Crystal; Symmetry; Theory; Result
Hf2WB2; P4/mbm; DFT (PBEsol); "near-Fermi-level density of states (DOS, window half-width ≈ 0.2 eV) 0.442 states/eV per atom; G_Hill 160.1 GPa; Hill-averaged Young's modulus 389.3 GPa; elastic stiffness constant C11 424.5 GPa; elastic stiffness constant C12 139.5 GPa; elastic stiffness constant C13 133.1 GPa"
Lu2CuAl3; Cm; r2SCAN+SOC; near-Fermi-level density of states (DOS, window half-width ≈ 0.2 eV) 0.555 states/eV per atom
NbTiCN; R3m; DFT-LDA; "near-Fermi-level density of states (DOS, window half-width ≈ 0.2 eV) 0.330 states/eV per atom; mean Fermi velocity ⟨vF⟩ 6.584 10⁵ m/s"
SrCu2GeSi; I4mm, #107; DFT-LDA; near-Fermi-level density of states (DOS, window half-width ≈ 0.2 eV) 0.321 states/eV per atom